DFT results

Task: estimate the r2SCAN+D3(BJ) result for Ca₂Sb₂O₇ (C2/m, No. 12) (remark: doubtful: it includes the strain energy of another functional's geometry).
Answer: formation energy -2.2 eV per atom

Task: estimate the PET-OMAD-S (machine-learned potential) result for Sc2Pd3Sn2 (R3m).
Answer: volume 19 Å³ per atom

Q: What does TASK give for CsBiTe₂ (R-3m, No. 166)?
A: The calculated direct gap Eg,dir is 2.151 eV.

Task: estimate the vdW-DF2 result for Si2STe2Se (Cm).
Answer: Hill-averaged shear modulus GH 4.21 GPa, Young's modulus (Voigt–Reuss–Hill average) 11.27 GPa, max. Γ phonon freq. (computed cell) 474.1 cm⁻¹, ΔH_mix relative to Si₂SSe₃ (Cm) and Si₂STe₃ (Cm) 4.120 meV per atom and Poisson's ratio (Hill) 0.339